Calculations on Mg3HgS2Se2 (space group R3m) with HSEsol yield a calculated smallest direct gap of 2.023 eV.

With B3PW91, we obtain for orthorhombic ordered Hg0.5Zn0.5Se (space group Pmc21, #26) a calculated smallest direct gap of 1.208 eV.